DFT results

Task: estimate the SevenNet-0 (machine-learned potential) result for AlB2-type YSi2 (remark: without LO-TO splitting).
Answer: top zone-centre optical mode 313 1/cm